First-principles data

With r2SCAN meta-GGA, we obtain for interstitial N atom in the vicinity of the a-HfO2/a-InGaZn4O7 interface (0.6 Å into the amorphous HfO2 from interface 2, bonded to 3 O at charge +5, bonded to 1 Hf + 1 In + 1 O + 1 Zn at charge -1) (remark: one site in one model; includes a wider rearrangement of the stack; not converged with the cell's size; its depth differs with its charge; the same calculation in HSE06 missed its lab check) a (+5/+4) charge transition level above the a-InGaZn4O7 VBM of 0.39 eV, a (+4/+3) charge transition level above the a-InGaZn4O7 VBM of 0.52 eV and a (+3/+2) charge transition level above the a-InGaZn4O7 VBM of 1.03 eV.